First-principles data

AcFeNi₂ (R-3m)
functional: PBEsol
bulk modulus K: 96 GPa

Ti₃BO (Cmcm)
functional: r2SCAN
bulk modulus K: 196 GPa

La₄SbO₄I (P2/m)
functional: r²SCAN+D4
bulk modulus K: 81 GPa

CoFeVO₅ (Cmc2₁)
functional: r²SCAN+U
bulk modulus K: 112 GPa